MS0 predicts that monoclinic MgY₂HfO₆ [P2₁/c, #14] has a harmonic mean of the directional hole effective masses of 1.246 m_0.
r2SCAN gives a (1 0 1)-oriented tetragonal Ga₆Sn surface [P4/nbm, #125] (9.4 Å film) a work function Φ of 4.29 eV.
BEEF-vdW predicts that the (11-20) surface of RuAgCu2 [P3m1] (6.6 Å film) has a net magnetization of 0.00 μB/atom.
r2SCAN predicts that a neutral Si-on-Al antisite defect (SiAl) (3-fold site) in rhombohedral Hf₂Al₂Si₂C₅ [R3m, #160] (44-atom cell, from the pure elements) has an E_form of 1.74 eV.
HSE12s gives a (112̄0)-oriented rhombohedral Sr₂AgO₂Br surface [R3̄m, #166] (4.0 Å film) a theoretical electronic band gap of 3.26 eV.
PBEsol predicts that a (1 0 0)-oriented tetragonal CaMgGa₂Al surface [I4̄m2, #119] (8.5 Å film) has a surface energy γ of 1.01 J/m^2.
WC gives monoclinic TlAuSe [C2/m, #12] a near-Fermi-level density of states (DOS, window half-width ≈ 0.4 eV) of 0.116 states/eV per atom.
PBEsol predicts that an Ag-on-Mg substitution (AgMg) in AlB2-type MgB₂ [P6/mmm, #191] (1 in 24) has a near-Fermi-level density of states (DOS, window half-width ≈ 0.4 eV) of 0.220 states/eV per atom.
LAK predicts that orthorhombic BaSrSi₃ [Amm2, #38] has a theoretical electronic band gap of 0.00 eV.
PBEsol predicts that tetragonal ZrTi₃Cu₂Au₆ [I4mm, #107] has a formation enthalpy of -0.42 eV per atom.
HSE06 gives a Sb-on-Nb substitution (SbNb) in palmierite-type Ba₃Nb₂O₈ (1 in 4) (remark: doubtful: it includes the strain energy of another functional's geometry) an energy of substitution of 5.44 eV.
r²SCAN+D3(BJ) gives rhombohedral ordered Ta₀.₂₅Nb₀.₇₅S₂ [R3m, #160] a formation enthalpy of -1.27 eV per atom.
PET-OMat-S (machine-learned potential) predicts that a (1 0 1)-oriented tetragonal Y₅NiAu₄ surface [P4/mmm, #123] (13.8 Å film) has a surface energy γ of 1.00 J/m^2.
r2SCAN gives a neutral Se-site vacancy (VSe) in rhombohedral Rb₂FeSe₂O₆ [R3̄m, #166] (44-atom cell) an average nearest-neighbor outward relaxation at the defect site of 0.180 Å and a maximum atomic displacement in the host lattice of 1.750 Å.
TM gives a neutral H interstitial in BeCdHg6Se8 [P-42m] (32-atom cell, from the pure elements) (remark: doubtful: it includes the strain energy of another functional's geometry) an E_form of 1.15 eV.
PBEsol gives a neutral Co-on-Al antisite (next to 4 Co and 4 Ta) in TiTaCo2Al4 [P4mm] (32-atom cell, from the pure elements) an E_form of 0.71 eV.
LDA predicts that K2OsBr6 [Fm-3m] has a near-Fermi-level density of states (DOS, window half-width ≈ 0.4 eV) of 0.510 states/eV per atom, a spin polarization near the Fermi level of -52.29 % and a maximum spin magnetic moment on a single atom of 1.123 μB.
mBEEF gives triclinic Ir₂AlInO₈ [P1̄, #2] a volume per atom of 10.8 Å3/atom.
r²SCAN+rVV10 gives a neutral Co vacancy in CrFeCo2 [P4/mmm] (32-atom cell) (remark: doubtful: the run may have ended in a false, metastable or unconverged electronic or spin state) a near-Fermi-level density of states (DOS, window half-width ≈ 0.4 eV) of 0.882 states/eV per atom, a spin polarization near the Fermi level of -8.82 %, a net μ_spin per cell of 42.29 μB and a maximum spin magnetic moment on a single atom of 2.932 μB.
AM05 predicts that osbornite (TiN) has a near-Fermi-level density of states (DOS, window half-width ≈ 0.4 eV) of 0.420 states/eV per atom.
r2SCAN gives a (101̄0)-oriented hexagonal LaCuGa surface [P6̄2m, #189] (18.2 Å film) a theoretical electronic band gap of 0.00 eV.
r²SCAN+rVV10 gives a Cl-on-O substitution (ClO) (5-fold site) in tetragonal Ba₂CuWO₆ [I4/mmm, #139] (1 in 24) a net μ_spin per cell of 3 μB and a maximum spin magnetic moment on a single atom of 0.593 μB.
r2SCAN gives a (0 0 1)-oriented tetragonal Cs₅HBr₄ surface [I4/mmm, #139] (17.6 Å film) an E_vac − E_VBM of 3.97 eV.
LDA gives trigonal CsLiTeCl₆ [P312, #149] an average electron effective mass of 1.76 m_0.
HISS gives a slab model of the (001) surface of Cu₂Al (about 11 Å thick, with Sn for the outermost Al) a near-Fermi-level density of states (DOS, window half-width ≈ 0.2 eV) of 0.245 states/eV per atom.
r2SCAN predicts that the (010) surface of Mn2GeO4 [Pbam] (13.9 Å film) (remark: not the ground state) has a surface energy γ of 1.17 J/m^2.
BEEF-vdW gives tetragonal In₃Sn [I4/mmm, #139] (remark: doubtful) a near-Fermi-level density of states (DOS, window half-width ≈ 0.4 eV) of 0.407 states/eV per atom.
HSE06 gives a neutral Ce vacancy in CeNi2Al3 [P6/mmm] (36-atom cell) a near-Fermi-level density of states (DOS, window half-width ≈ 0.4 eV) of 0.609 states/eV per atom.
PBEsol gives Nb5Mn [P4/mmm] a near-Fermi-level density of states (DOS, window half-width ≈ 0.2 eV) of 0.936 states/eV per atom, a G_VRH of 47.99 GPa, a Young's modulus E in the Hill approximation of 133.1 GPa, an elastic tensor component C11 of 291.5 GPa, an elastic tensor component C12 of 164.0 GPa and an elastic tensor component C13 of 141.8 GPa.
MACE-MPA-0 (machine-learned potential) gives Fe substituting for Ge in Cu2CdGeSe2Te2 [C2] (1 in 4) an energy of substitution of 0.77 eV.
HISS gives a slab model of the (100) surface of Co₂PtSi₂ (about 13 Å thick (on the ordered crystal's own axes)) a work function Φ of 4.49 eV.
PBEsol gives a (0001)-oriented hexagonal TaRh₃ surface [P6₃/mmc, #194] (6.6 Å film) a theoretical electronic band gap of 0.00 eV.